Computed values

At the r²SCAN level, Sr3GeH2 in Cmcm (on the lattice of Sr3PbH2) shows a theoretical VBM–CBM gap of 0.40 eV.

At the GGA-PBEsol level, Bi1 Cl6 Mg1 Rb1 in P312, trigonal (at 4.5 GPa) shows a theoretical VBM–CBM gap of 3.78 eV.

At the HSE06 level, Ca1 Hf1 N2 in I4_1/amd, tetragonal shows a theoretical VBM–CBM gap of 1.08 eV.

According to WC, MgAl10O16 in R3m (+1.6% uniaxial strain along [1-100]) has a theoretical VBM–CBM gap of 4.51 eV.

According to LDA, C1 Co1 Pd1 Y2 in P4/mmm, tetragonal (+1% biaxial strain in the (001) plane) has a theoretical VBM–CBM gap of 0.00 eV.

At the r2SCAN+SOC level, Hf1 Si4 Ti1 Zr4 in P4/m, tetragonal shows a theoretical VBM–CBM gap of 0.00 eV.

At the SCAN+rVV10 level, TaVTi2Se8 in P-1 (on the lattice of TaVSn2Se8) shows a theoretical VBM–CBM gap of 0.00 eV.

According to HSE06, B3 Cr2 in Cmcm, orthorhombic has a theoretical VBM–CBM gap of 0.00 eV.

According to TASK, Ag1 Al1 Cd2 Se4 in P1, triclinic (P1 order with 50% unlike pairs) has a theoretical VBM–CBM gap of 1.48 eV.

At the N12 level, Cr1 Fe3 S6 in R-3, rhombohedral shows a theoretical VBM–CBM gap of 0.00 eV.

According to HSE06, La2MnCo3P4 in P-4m2 has a theoretical VBM–CBM gap of 0.00 eV.

At the HSE12s level, Au5Pt in P-62m shows a theoretical VBM–CBM gap of 0.00 eV.

At the HSE06 level, Ag2 Ce1 K2 S4 in C2/m, monoclinic (-1.5% uniaxial strain along [001]) shows a theoretical VBM–CBM gap of 1.41 eV.

According to HSE12, Au4 Sc1 Sn1 in F-43m, cubic has a theoretical VBM–CBM gap of 0.00 eV.

At the LDA level, S6 Sn1 Ta1 Zr1 in Cm, monoclinic (-0.5% biaxial strain in the (001) plane) shows a theoretical VBM–CBM gap of 0.00 eV.

According to HSE06, As2 Cu2 La1 Na1 in P-3m1, trigonal has a theoretical VBM–CBM gap of 0.00 eV.

According to GGA-PBEsol, V2W4C3N3 in P3m1 has a theoretical VBM–CBM gap of 0.00 eV.

According to DD-RSH-CAM, chalcopyrite CuBSe2 (at 12 GPa) has a theoretical VBM–CBM gap of 2.28 eV.

According to GGA-PBEsol, Ge5 Si1 Ti2 Zr1 in C2, monoclinic has a theoretical VBM–CBM gap of 0.00 eV.

According to r²SCAN, As1 Bi1 W1 in I4/mmm, tetragonal (on the lattice of WSbBi) has a theoretical VBM–CBM gap of 0.00 eV.

According to GGA-PBEsol, As1 Bi1 Ga2 in I-42d, tetragonal (at 4.5 GPa) has a theoretical VBM–CBM gap of 0.00 eV.

According to vdW-DF-C09, InSbSTe2 in Imm2 has a theoretical VBM–CBM gap of 0.00 eV.

At the HSE06 level, Ge2 Ta2 W1 in P4/mbm, tetragonal (+3% biaxial strain in the (001) plane, other dimensions held) shows a theoretical VBM–CBM gap of 0.00 eV.

At the r²SCAN level, Hf2 O8 Si1 Zr1 in P-42m, tetragonal shows a theoretical VBM–CBM gap of 4.38 eV.

According to HSE06, Cr1 Na3 O4 in I-42m, tetragonal has a theoretical VBM–CBM gap of 2.24 eV.

According to r2SCAN+rVV10, Ge1 S7 Sb4 in P-3m1, trigonal (-0.75% biaxial strain in the (0001) plane) has a theoretical VBM–CBM gap of 0.56 eV.

According to PBEsol+D3(BJ), CF4 in Fdd2 has a theoretical VBM–CBM gap of 9.24 eV.

According to HSE06, NiAs-type PtSn in P63/mmc (+2.25% biaxial strain in the (11-20) plane) has a theoretical VBM–CBM gap of 0.00 eV. When unstrained PtSn (B8_1, P63/mmc) is measured, the band gap is 0 eV (a metal, no gap).

According to LDA, F3 Ga1 V1 in Pm-3m, cubic has a theoretical VBM–CBM gap of 0.00 eV.

According to WC, Br3 Cs1 Pd1 in P6_3/mmc, hexagonal has a theoretical VBM–CBM gap of 0.00 eV.

At the HSEsol level, Ba1 Ca6 in R-3, rhombohedral shows a theoretical VBM–CBM gap of 0.00 eV.

At the HSE06 level, Ni2 Si3 Ti1 Zr2 in Cmc2_1, orthorhombic shows a theoretical VBM–CBM gap of 0.00 eV.